Calculated properties

Experiment gives FeAsS (P21/c) at ambient pressure a band gap of 0.78 eV. HSE06 predicts that FeAsS (space group P21/c) (at 1.5 GPa) has a calculated E_gap of 1.4 eV.
LAK gives RbNaCu2Se2 (space group P-3m1, trigonal) a calculated E_gap of 0.7 eV.
HSEsol gives Nb4Mo3Pt (space group Pmmm, orthorhombic) a calculated E_gap of 0.0 eV.
HSE06 predicts that BeCN2 (space group I-42d, tetragonal) has a calculated E_gap of 5.8 eV.
WC predicts that Zr3PdZn2 (space group P4/mmm, tetragonal) has a calculated E_gap of 0.0 eV.
DD-r2SCANH predicts that Hf2TeSe4S2 (space group C2) has a calculated E_gap of 2.2 eV.
r2SCAN+rVV10 gives Hf3Ru2Cu (space group P4/mmm, tetragonal) a calculated E_gap of 0.0 eV.
Measurements on unstrained Li2O (Fm-3m) find a band gap of 8.0 eV (single crystal). r2SCANh predicts that Li2O (space group Fm-3m) (+2.4% biaxial strain in the (110) plane, other dimensions held) has a calculated E_gap of 6.4 eV.